Simulation summary

Compound	Space group	Case	Functional	Remark	Result
diamond (carbon)	-	Sb$_{\mathrm{C}}$	HSE06	a less sure level; may be too deep; the host's gap may be too narrow; not converged with the cell's size; this method missed its lab check	(0/+) donor level above the valence band 4.89 eV; (0/+) donor level below the conduction band 0.41 eV
L12 NbRu3	Pm-3m	-	RPBE + Boltzmann transport with electron-phonon scattering	the same calculation in r2SCAN missed its lab check on Hall coefficients for a constant mean free path	295 K ordinary Hall coeff. (low field, − for electrons, + for holes) 2.19 ×10⁻¹⁰ m³/C; lattice-scattering-limited Hall mobility at 295 K 16 cm²/Vs
gas-phase dissociative ionization e⁻ + Nb(NtBu)F → Nb(NtBu) + F⁺ + 2 e⁻	-	-	r²SCAN-D4//ωB97X-D3(BJ)	not checked against measurements	thermochemical threshold at 0 K 23.52 eV
wurtzite CoO(0001) with 5.7 bridging OH per nm² (a model of cobalt's native oxide)	-	reaction MoCl5 → MoCl5* (between the inhibitors) at a full inhibitor layer of acetic acid (bound by AcOH + OH* → C2H3O2* + H2O; 5.7 per nm²), less one molecule per cell,, 1.40 nm² cell	r²SCAN+rVV10	not checked against measurements; its electronic state is in doubt; the top may be a constrained point on the way into the layer	TS energy relative to separated reactants -1.14 eV; E$_{TS}$ − E$_{IS}$, with the adsorbed state as initial state (IS) 0.34 eV